a shorted capacitor of wurtzite GaN (0001) between N-ended MoN(0001) electrodes, 8 cation planes thick, NiAs-type MoN strained to fit the film, abrupt single-domain model, at the interface that the polarization points away from
functional: r2SCAN+rVV10
remark: not checked against measurements; an electrode reconstructed
area density of N···N contacts spanning the film–electrode interface: 11.4 per nm²
shortest N(film)–N(electrode) distance: 1.43 Å
average N(film)–N(electrode) contact distance: 1.43 Å
areal density of Ga(film)–N(electrode) contacts: 3.8 per nm²
shortest Ga(film)–N(electrode) distance: 1.88 Å
avg. contact length, film Ga to electrode N: 1.88 Å

WN(0001)/w-AlN(0001)/WN(0001) junction in short circuit with N termination of both electrodes, 8 cation planes thick, NiAs-type WN strained to fit the film, abrupt single-domain model, at the interface that the polarization points away from
functional: r2SCAN+rVV10
remark: not checked against measurements; an electrode reconstructed
area density of N···N contacts spanning the film–electrode interface: 8.6 per nm²
shortest N(film)–N(electrode) distance: 1.44 Å
average N(film)–N(electrode) contact distance: 1.45 Å
areal density of Al(film)–N(electrode) contacts: 5.1 per nm²
shortest Al(film)–N(electrode) distance: 1.97 Å
avg. contact length, film Al to electrode N: 2.02 Å